Simulation summary

NbCr2Mn3Ru6 in C2/m by r2SCAN (remark: doubtful: it includes the strain energy of another functional's geometry) -> formation energy referenced to the P4/mmm phases of NbMnRu2 and CrMnRu2 2.171 meV atom⁻¹